DFT results

amorphous SiO2 surface with 4.1 OH groups per nm², band of the Si-O stretch of OH bonded to Si (mixed with the motion of the slab's own bonds; one mode per cell) at the reacting site before the step O-H* + SiMe3(OEt) → O-SiMe3* + EtOH, A_cell = 1.5 nm² / r2SCAN+rVV10 (remark: one small patch, and a learned potential made the glass) / ⟨d⟩ of the stretching bonds 1.633 angstrom / Cartesian interatomic force constant along the bond 25.9 eV/Å²
Si(100)-(2×1), with one OH and one H on each dimer, and every OH on the same side of the row, band of the symmetric C-H stretch of CH2 bonded to C and N (the higher in wavenumber of 2 such; one mode per cell) at the reacting site after the step O-H* + Hf(NEtMe)4 → O-Hf(NEtMe)3* + HNEtMe, 1.2 nm² cell / r2SCAN+rVV10 (remark: the product may have lower forms) / ⟨d⟩ of the stretching bonds 1.100 angstrom / Cartesian interatomic force constant along the bond 27.7 eV/Å²